We ran HSE06@PBE on hexagonal cadmium sulphide (+1% [112̄0] uniaxial strain) and found that its theoretical band gap is 2.1 eV. Experiment gives unstrained CdS (wurtzite, P63mc) a band gap of 2.5 eV.
We ran PBE+D3(BJ) on Al2B2N3P (P3m1) (remark: doubtful) and found that its energy of formation is -0.2 eV/atom.
We ran LAK on yavapaiite-type BaGeP2O8 (C2/m) and found that its theoretical smallest direct gap is 5.446 eV.
When Zr₃Si₃N₈ (R3, no. 146) (+0.8% [0001] uniaxial strain) is calculated with TPSS, the theoretical band gap is 2.5 eV.
We ran PW91 on θ-CuGa₂ ((001)-plane biaxial strain: -0.75%) and found that its theoretical band gap is 0.0 eV.
When a sheet of Ge₂In₂S₅ is calculated with PET-OMAD-S (machine-learned potential), the mean in-plane Young's modulus of the sheet is 88.12 N/m.
We ran DFT-PBE on LiCuIn2S4 (I-4) (remark: doubtful) and found that its mean electronic relative permittivity is 7.372 and its long-wavelength refractive index (mean over directions) is 2.715.
We ran HSE06@PBE on TaNbO₅ (Pm, no. 6) ((010)-plane biaxial strain: +2%, cell clamped out of plane) and found that its theoretical smallest direct gap is 4.532 eV.